Simulation summary

formula  symmetry  case  method  remark  result
neptunium gold silicide NpAu2Si2  I4/mmm  -  LDA  -  density of states within about 0.2 eV of the Fermi level 2.087 states/eV per atom; spin polarisation near the Fermi level 87.82 %; largest spin moment on one atom 3.643 μB
vanadium molybdenum carbide VMoC  P3m1  (11-20) surface, 4.4 Å thick film  HSEsol  -  density of states within about 0.2 eV of the Fermi level 0.466 states/eV per atom
Ti2O3  -  (11-20) film, about 8 Å thick, with S for the outermost O  PBEsol  -  density of states within about 0.2 eV of the Fermi level 0.509 states/eV per atom
intermetallic Pd2Al  Pnma  (100) surface, 10.8 Å thick film  HSE06  -  density of states within about 0.2 eV of the Fermi level 0.299 states/eV per atom
Y5InTe4  I4/m  -  HSE06  -  density of states within about 0.2 eV of the Fermi level 0.340 states/eV per atom
Sc2RuZn2  I4/mmm  (101) surface, 12.6 Å film  HSE06  doubtful  density of states within about 0.2 eV of the Fermi level 0.313 states/eV per atom
intermetallic Ca3Mg3In2Ga  -  (10-10)-oriented slab, ~14 Å thick, indexed on the ordered crystal's axes, outermost Ca replaced by Sr  PBEsol  doubtful  density of states within about 0.2 eV of the Fermi level 0.620 states/eV per atom
La5ScZn4  -  (110) film, about 8 Å thick  optPBE-vdW  -  density of states within about 0.2 eV of the Fermi level 1.179 states/eV per atom
intermetallic Ti3NbRu4  P4/mmm  (110) surface, 4.3 Å thick film  r²SCAN  doubtful  density of states within about 0.2 eV of the Fermi level 0.660 states/eV per atom
intermetallic Ir2Ni  -  (001)-oriented slab, ~12 Å thick ({110} of the parent cubic lattice), outermost Ir replaced by Pd  mBEEF  -  density of states within about 0.2 eV of the Fermi level 1.194 states/eV per atom
intermetallic WRu5Al4  P4/mmm  (110) surface, 8.4 Å thick film  r2SCAN+SOC  -  density of states within about 0.2 eV of the Fermi level 0.763 states/eV per atom
intermetallic Fe5PtPdNi3  Amm2  -  PBEsol  -  density of states within about 0.2 eV of the Fermi level 0.622 states/eV per atom; spin polarisation near the Fermi level -39.28 %; shear modulus (Hill average) 101.1 GPa; Young's modulus (Hill average) 261.6 GPa; largest spin moment on one atom 2.816 μB; Poisson's ratio (Hill average) 0.294
TiTa2Mo3  P4/mmm  (110) surface, 9.0 Å film  v2-sregTM  -  density of states within about 0.2 eV of the Fermi level 1.032 states/eV per atom
MnP-type tungsten phosphide  -  -  rev-vdW-DF2  -  density of states within about 0.2 eV of the Fermi level 0.394 states/eV per atom
intermetallic BaLaAu4  P6/mmm  (11-20) surface, 7.1 Å thick film  HISS  doubtful  density of states within about 0.2 eV of the Fermi level 0.361 states/eV per atom
intermetallic Ta8Au  I4/mmm  (001) surface, 5.1 Å thick film  r²SCAN  -  density of states within about 0.2 eV of the Fermi level 1.163 states/eV per atom
intermetallic Fe4Pt4Ni  I4/mmm  (100) surface, 16.1 Å thick film  r²SCAN  -  density of states within about 0.2 eV of the Fermi level 0.725 states/eV per atom; spin polarisation near the Fermi level -64.37 %; largest spin moment on one atom 3.257 μB
intermetallic V3Mo  Cmcm  (110) surface, 9.8 Å thick film  HSE06  -  density of states within about 0.2 eV of the Fermi level 0.919 states/eV per atom
intermetallic RuCo3  P-6m2  (11-20) surface, 7.7 Å thick film  HISS  -  density of states within about 0.2 eV of the Fermi level 0.261 states/eV per atom; spin polarisation near the Fermi level -10.45 %; largest spin moment on one atom 2.185 μB
CoSn4  Ccce  (010) surface, 11.5 Å film  vdW-DF3-opt1  doubtful  density of states within about 0.2 eV of the Fermi level 0.475 states/eV per atom
niobium nitride Nb4N5  I4/m  -  HISS+SOC  -  density of states within about 0.2 eV of the Fermi level 0.144 states/eV per atom
Sc2AgGa  P4/mmm  (110) surface, 4.7 Å film  r²SCAN  -  density of states within about 0.2 eV of the Fermi level 0.937 states/eV per atom
ZrAg2In  Fm-3m  (110) surface, 7.1 Å film  LDA  -  density of states within about 0.2 eV of the Fermi level 0.710 states/eV per atom
barium strontium platinum silicide BaSrPtSi  -  (11-20)-oriented slab, ~11 Å thick, indexed on the ordered crystal's axes, outermost Ba replaced by La  HSE06  -  density of states within about 0.2 eV of the Fermi level 0.583 states/eV per atom